1. NbP(101) [I4_1md]/La2O2Se(01-11) [P-3m1] contact: r²SCAN+rVV10 with HSE06 band edges (remark: this method failed a lab check: a barrier's change between two metals on one substrate) Schottky barrier to the conduction band 1.19 eV, Schottky barrier to the valence band 2.07 eV
2. I-42d AgInSe2(103) on I-42d CuGaTe2(103), fit 2: r²SCAN+rVV10 with HSE06 band edges (remark: not checked against measurements) VBM of AgInSe2 relative to CuGaTe2 -0.68 eV, CBM of AgInSe2 relative to CuGaTe2 -1.00 eV
3. KI(110) [Fm-3m] on BaTe2(112) [I4/mcm]: r²SCAN+rVV10 separation work 0.56 J/m², minimum distance across the interface d_min 3.46 Å, dipole potential step across the interface -0.30 eV
4. BeTe(110) [F-43m]/ZnS(110) [F-43m] heterojunction: hybrid DFT (HSE06) VBM of BeTe relative to ZnS 1.81 eV
5. PdZn deposited on ZnO(10-10): r²SCAN with HSE06 band edges (remark: this method failed its lab check) Schottky barrier to the conduction band 0.24 eV, Schottky barrier to the valence band 2.26 eV
6. IrGa deposited on 3C-SiC(100): DFT (r2SCAN) interfacial energy -0.16 J/m²
7. Lu3Si5 deposited on Si(100), with interfacial Sr: r²SCAN with HSE06 band edges (remark: this method failed its lab check) Schottky barrier to the conduction band 0.03 eV, Schottky barrier to the valence band 1.08 eV
8. GaSb/ZnMgTe (Zn fraction 0.6875) heterojunction on GaSb(110): HSE06 with spin–orbit coupling VBM of GaSb relative to Zn0.6875Mg0.3125Te 0.963 eV, computed band gap E_g of GaSb 0.593 eV, computed band gap E_g of Zn0.6875Mg0.3125Te 2.213 eV
9. crystalline Ti3ZrN4 on an amorphous Al2O3 substrate, with 2 O/nm² at the interface: DFT (r2SCAN) (remark: a learned potential made the glass; this method failed its lab check) WF_eff 3.910 eV
10. GdSi on GaP(001): DFT (r2SCAN) interfacial energy -0.37 J/m²
11. Ti(0001) on fluorite-type BaF2(110): r²SCAN+rVV10 with HSE06 band edges Schottky barrier to the conduction band 1.60 eV
12. ScSi(111) [Cmcm] on CrO2(110) [P4_2/mnm]: r²SCAN+rVV10 separation work 3.78 J/m², minimum distance across the interface d_min 1.66 Å, work function of ScSi minus that of CrO2 -1.91 eV